Computed values

Compound & Space group & System & Functional & Result \\
\hline
In4NAs3 & Pmm2 & +2% biaxial strain in the (010) plane, other dimensions held & CHGNet 0.3.0 (machine-learned potential) & energy relative to the unstrained cell 5.269 meV/atom; mean in-plane stress, positive in tension 1.613 GPa \\
Sc3Al2N5 & R-3m & +2.4% biaxial strain in the (0001) plane & PET-OMAD-S+D3(BJ) (machine-learned potential) & energy relative to the unstrained cell 17.88 meV/atom; mean in-plane stress, positive in tension 11.89 GPa \\
GeTaVS6 & - & two-dimensional (2D) nanosheet, +3% uniaxial strain in its plane, at right angles to a shortest lattice vector & LDA & energy relative to the unstrained cell 6.554 meV/atom; uniaxial stress, positive in tension 2.044 N/m \\
Bi5SbS9 & - & two-dimensional (2D) nanosheet, +3% biaxial strain in its plane & PET-OMAD-S (machine-learned potential) & energy relative to the unstrained cell 11.31 meV/atom; mean in-plane stress, positive in tension 2.106 N/m \\
ordered GeS0.5Te0.5 & Pm & +2% biaxial strain in the (001) plane & MACE-MPA-0 (machine-learned potential) & energy relative to the unstrained cell 4.958 meV/atom; mean in-plane stress, positive in tension 1.461 GPa \\
WReS4 & Cm & +3% biaxial strain in the (100) plane & r2SCAN+D3(BJ) & energy relative to the unstrained cell 15.56 meV/atom; mean in-plane stress, positive in tension 4.499 GPa \\
cooperite (platinum(II) sulfide) & - & +3% biaxial strain in the (100) plane, other dimensions held & GFN1-xTB (tight binding) & energy relative to the unstrained cell 32.24 meV/atom; mean in-plane stress, positive in tension 8.563 GPa \\
MnFe2 & P-3m1 & -3% biaxial strain in the (0001) plane, other dimensions held & PET-OMat-S (machine-learned potential) & energy relative to the unstrained cell 30.07 meV/atom; mean in-plane stress, positive in tension -14.28 GPa \\
MoWS3Se & P3m1 & -1.5% biaxial strain in the (0001) plane & PBE+D3(BJ) & energy relative to the unstrained cell 7.096 meV/atom; mean in-plane stress, positive in tension -4.354 GPa \\
lead strontium titanium oxide PbSrTi2O6 & P4/mmm & +3% shear strain between [110] and [001] & PBE & energy relative to the unstrained cell 3.414 meV/atom; shear stress 3.020 GPa \\
zinc-blende CdTe & F-43m & -0.5% uniaxial strain along [001] & PBE & energy relative to the unstrained cell 0.059 meV/atom; uniaxial stress, positive in tension -0.100 GPa \\
barium calcium titanium oxide BaCaTi2O6 & P4/mmm & +2.25% uniaxial strain along [100], other dimensions held & PBEsol & energy relative to the unstrained cell 5.387 meV/atom; uniaxial stress, positive in tension 6.548 GPa \\